Simulation summary

When KGeCl3 (space group P21/m) (gap: G0W0, wavelength: 589, thickness: 500) is calculated with r²SCAN, the calculated EP at the smallest direct gap is 1.09 eV.

We ran r2SCAN+rVV10 on Th₃O₄S₂ (space group I4/mmm) (gap: G0W0, wavelength: 589, thickness: 500) and found that its calculated EP at the smallest direct gap is 0.00 eV.

We ran r²SCAN on silver sodium nitrite (space group Cm) (gap: HSE06, wavelength: 589, thickness: 500) and found that its calculated EP at the smallest direct gap is 0.06 eV.

When Y₂Cu₂SeS₃ (space group P-1) (gap: HSE06, wavelength: 589, thickness: 500) is calculated with r2SCAN+D4, the calculated EP at the smallest direct gap is 1.18 eV.